{"formula": "Sc5C", "sg": "R-3m, no. 166", "case": "substitutional P on the C site, 1 out of 4", "xc": "HSE06", "ΔE_sub [eV]": -0.66}
{"formula": "BaTeSe2", "sg": "P4mm", "case": "Y substituting for Ba, 1 in 8", "xc": "r²SCAN", "ΔE_sub [eV]": 1.05}